First-principles data

Crystal & Space group & Method & Result \\
\hline
SrSn3O4 & #190 & r²SCAN & band-gap shift per unit pressure -94.4 meV/GPa; calculated band-gap deformation potential dE_g/d ln V 3.98 eV; calculated direct band gap deformation potential ∂E_g,dir/∂ln V 3.98 eV; K 42.2 GPa \\
Cs2SnBr2Cl2 & #139 & r²SCAN+rVV10 & convex hull distance ΔE_hull 7 meV/atom; atomisation energy per atom 3.24 eV/atom; calculated density 3.77 g/cm³; ΔE_f with SOC -1.720 eV/atom \\
CrPaTe4 & #12 & HSE & calculated smallest valence-to-conduction band separation at the same k-point 1.36 eV \\
ZrCuAu & I4mm & r²SCAN & Cu–Au nearest-neighbor distance 2.77 Å; Zr–Au nearest-neighbor distance 2.80 Å \\
TbPd2Ge2 & #139 & r²SCAN & average volume per atom 18.2 Å^3/atom \\
V2Rh9Pt & #123 & r²SCAN & shear modulus of elasticity 153 GPa; Young's modulus (Y) 387 GPa; Poisson's ratio (μ) 0.27; calculated density 12.4 g/cm³; K 276 GPa; universal anisotropy index A^U 0.39 \\
Ba3CdPtO6 & R-3c & r²SCAN & m_e* in the ab plane 3.6 m0; electron effective mass along [001] 2.5 m0 \\
K2NaCrO4 & #82 & r²SCAN+U shifted to the HSE06 gap & calculated excess of the optical onset over the energy gap 0.18 eV; direct-transition absorption onset at α = 10 × 10⁴ cm⁻¹ 4.35 eV; coefficient of direct absorption for 589 nm light 0.00 per μm; theoretical maximum power conversion efficiency of a 0.5 μm thick solar cell from direct absorption 1.5 % \\